compound, symmetry, system, method, remark, result
In₂ZnGeN₄, "I4̄, No. 82", -, "the study of doping limits (r²SCAN, against HSE06's band edges)", -, p-type pinning level E_pin − E_VBM 1.24 eV; CBM energy minus n-type Fermi-level pinning energy -1.33 eV
VGaSi₇O₁₈, "P1, No. 1", -, r²SCAN+rVV10, -, total magnetic moment per atom 0.00 Bohr magnetons per atom
Al₄Ba₅Ge₂O₇, "P3̄1c, No. 163", -, r2SCAN, -, shear modulus of elasticity 30 GPa; modulus of elasticity 76 GPa
Mg8MoCd7Sn16As32, P-4, -, HSE06, -, computed electronic band gap 0.50 eV
Pd₂CsAs₂, "C2/m, No. 12", metal: Cs, r2SCAN, -, reductive stability limit versus cesium metal 0.60 V; theoretical Cs capacity of the first reduction plateau 32 mAh/g; oxidation potential vs. Cs metal 1.40 V; gravimetric capacity from cesium released in the initial oxidation step 54 mAh/g
L10 PdFe (101) surface, "P4/mmm, No. 123", -, RPBE, -, E_ads(C) from RPBE 2.61 eV; E_ads(O) from RPBE 0.10 eV; carbon adsorption energy minus oxygen adsorption energy calculated with the RPBE functional 2.52 eV
Nb₃O₇, "C2/m, No. 12", -, r2SCAN, the magnetic order is undecided, highest magnetic moment on any atom 0.19 Bohr magnetons; spontaneous magnetization 0.05 T; magnitude of the spin polarisation of the Fermi-level density of states 4 %; energy gain of the FM state over the most stable alternative spin configuration 0.0 meV per magnetic atom
Ni₃Nb₂Si, "R3̄m, No. 166", -, r2SCAN, -, total magnetic moment per atom 0.47 Bohr magnetons per atom
Mg₈PbAg₁₆Ge₇Se₃₂, "P4̄, No. 81", -, HSEsol, -, total magnetic moment per atom 0.00 Bohr magnetons per atom
La3Al2CrO9, C2, -, r2SCAN, -, V/N 11.2 Å3/atom
Mg₅TeSe₃S, "P3m1, No. 156", -, DD-r²SCANH with spin-orbit coupling, -, Eg^dir − Eg (DD-r2SCANH) 1.01 eV
BaSrO₄, "P2₁/m, No. 11", -, r²SCAN+rVV10, -, computed electronic band gap 4.19 eV